Computed values

DFT-r2SCAN gives CsRbSbF5 in Cmcm, no. 63 a density-of-states mass of conduction electrons of 2.2 mₑ, a CB effective density of states at 300 K of 7.9e+19 cm^-3, a ΔE to next CB of 0.17 eV, a mh* of 9.8 mₑ, a mdh* of 7.6 mₑ and a valence-band effective DOS at 300 K of 5.2e+20 cm^-3. DFT-r2SCAN gives TiTa2C2 in C2/c, no. 15 a dNN(Ti–C) of 2.11 Å and a dNN(Ta–C) of 2.12 Å. DFT-r2SCAN predicts that V2Fe3Pt4 in C2/m, no. 12 has an average QTAIM atomic volume of V of 9.7 Å^3, an average QTAIM atomic volume of Fe of 10.9 Å^3 and an average QTAIM atomic volume of Pt of 18.3 Å^3. DFT-r2SCAN gives Sr2Ag6Zn3 in R-3c, no. 167 a σ_abs/V for a small spherical nanoparticle in water at λ = 400–700 nm of 25 μm²/μm³ and a σ_abs/V for a small spherical nanoparticle in water at λ = 700–1350 nm of 4.1 μm²/μm³.